Computed values

Formula & Symmetry & Method & ΔEf [eV/atom] \\
\hline
MnSb₂Se₅ & P2₁/m & r2SCAN+rVV10 & -0.4 \\
TmB₁₈C₃ & C2/c & r2SCAN & -0.3 \\